Simulation summary

Zr4AlC2P (P-6m2) was studied in HSE06, where its calculated band gap Eg equals 0.00 eV.